First-principles data

Cs1 Rh1 S1 Se1 in R3m
functional: r2SCAN+SOC
remark: doubtful: it includes the strain energy of another functional's geometry
energy of mixing from CsRhSe2 and CsRhS2 in the R-3m structure: 5.191 meV/atom

Cs2 Rh2 S3 Se1 in Cm
functional: DFT-LDA
remark: doubtful: it includes the strain energy of another functional's geometry
energy of mixing from CsRhSe2 and CsRhS2 in the R-3m structure: 8.418 meV/atom